First-principles data

We ran r²SCAN on cleavage fracture on a (111) plane decorated with Pd_Cu substitutional defects in Cu [No. 225] (4.52 Pd per nm² or 1 per 4 primitive cells of the plane, neutral cell, cut between atomic planes 2.06 Å apart) (remark: not checked against measurements) and found that its rigid ΔW_sep per Pd atom (doped minus pure crystal) is -0.13 eV, its ideal cleavage strength (rigid separation) is 21.7 GPa and its change in peak cohesive stress (σ_max − σ_max,pure)/σ_max,pure is -2.5 %.

When cleavage fracture on a (110) plane decorated with Pd_Fe substitutional defects in Fe [No. 229] (4.55 Pd per nm² or 1 per 4 primitive cells of the plane, neutral cell, cut between atomic planes 1.97 Å apart) is calculated with RPBE on rescaled PBEsol geometries (remark: not checked against measurements), the rigid ΔW_sep per Pd atom (doped minus pure crystal) is -0.78 eV, the maximum traction under rigid separation (estimated at the PBEsol peak-traction opening) is 27.2 GPa and the relative change in peak traction with respect to the pure crystal, estimated at the PBEsol peak opening is -9.9 %.